Simulation summary

Compound	System	Method	Wiberg bond order of the Ca–O bond to the ligand	Wiberg bond order from Ca to the ligand's OH	min. Ca–O(aqua) Wiberg bond order (WBO)	Greatest Ca–Ow Wiberg index among the water ligands
[Ca(HO2)(H2O)6]⁺(aq)	distorted dodecahedral, singlet, ligand bound by 1 O and 1 OH, protonated at coordinated O; ligand, in any protonation state: peroxide	ωB97M-V/SMD//B3LYP-D4 with no outer waters	0.08	0.04	0.05	0.06